Simulation summary

1. Ta4FeS8 (space group No. 194): r2SCAN meta-GGA states at the Fermi level per eV per atom of its element (Fe 3d) 0.98, states at the Fermi level per eV per atom of its element (Ta 5d) 0.68, states at the Fermi level per eV per atom of its element (S 3p) 0.11
2. URbCs2Se4 (space group No. 10): r²SCAN+rVV10 shifted to the HSE06 gap refractive index at 589 nm (at 50° from a) 2.25, refractive index at 589 nm (at 33° from c) 2.46, refractive index at 589 nm (along b) 2.64
3. C28H26N4O8 (space group No. 2): r²SCAN+rVV10 electrons per atom (filled shells, N 2p) 3.6, band centre from the valence band top (filled shells, N 2p) -3.97 eV
4. BiSrLiS3 (space group No. 11): r2SCAN meta-GGA mean Bader basin volume (Li) 3.3 Å³, mean Bader basin volume (Sr) 19.5 Å³, mean Bader basin volume (Bi) 21.9 Å³, mean Bader basin volume (S) 32.7 Å³
5. NbAg3Se4 (space group No. 215): HSE06 hybrid DFT calculated least direct gap 2.57 eV, calculated band gap with spin-orbit coupling 2.15 eV
6. Ag2ZnSnTe2S2 (space group Fmm2): r²SCAN+rVV10 shear modulus 14.7 GPa, Young's modulus 40.4 GPa, Poisson ratio 0.38, density 5.57 g/cm³, hydrostatic bulk modulus 53.7 GPa, universal anisotropy index 1.2
7. silver chromium diselenide (space group No. 194): r2SCAN meta-GGA electron effective mass 0.70 electron masses
8. Np2Ba2O7 (space group No. 74): r2SCAN meta-GGA energy above hull 12 meV/atom, cohesive energy 6.33 eV/atom, density 7.61 g/cm³, formation energy with spin-orbit coupling -3.387 eV/atom
9. K5H4Cl (space group No. 166): r2SCAN meta-GGA electron density of states mass 1.8 m_e, effective density of conduction states at 300 K 5.9e+19 per cm³, distance to the next conduction band 0.40 eV, hole mass 10 m_e, hole density of states mass 17 m_e, effective density of valence states at 300 K 1.7e+21 per cm³
10. Li2AgBi (space group F-43m): r2SCAN meta-GGA bulk modulus 44 GPa
11. NiYGe3 (space group No. 65): r2SCAN meta-GGA field gradient Vzz (Y) -1.29 ×10²¹ V/m², field gradient's asymmetry (Y) 0.79, field gradient Vzz (Ni) -3.44 ×10²¹ V/m², field gradient's asymmetry (Ni) 0.08, quadrupole coupling size (Ni) 13.5 MHz, highest NQR line (Ni) 6.74 MHz
12. TeSe2 (space group No. 1): r²SCAN+rVV10 formation energy 0.01 eV per atom
13. In4Rh5Nb (space group No. 123): r2SCAN meta-GGA interband ε2 (0.5 eV) 65, interband ε2 (0.75 eV) 41, interband ε2 (1 eV) 24, interband ε2 (1.25 eV) 22, interband ε2 (1.5 eV) 20, interband ε2 (2 eV) 17
14. VNpRbO6 (space group No. 5): r²SCAN+U mean Bader charge (Rb) 0.91 e, mean Bader charge (Np) 2.88 e, mean Bader charge (V) 2.27 e, mean Bader charge (O) -1.01 e
15. Au5Ba6P (space group No. 71): r2SCAN meta-GGA mean Bader charge (Ba) 1.26 e, mean Bader charge (Au) -1.17 e, mean Bader charge (P) -1.73 e
16. BiCoMg14 (space group No. 187): r2SCAN meta-GGA states at the Fermi level 0.39 per eV per atom